formula & system & functional & remark & adsorption energy (negative if bound) [eV] \\
\hline
AlMe3 adsorbed on α-quartz SiO2(10-10) with 7.6 vicinal silanols per nm² & non-dissociative adsorption, θ = 0.76 nm⁻² & HSE06-D3//r2SCAN+rVV10 & the same calculation in r2SCAN+rVV10 missed its lab check; counts from the monomer, though the vapour can be largely dimers & -1.15 \\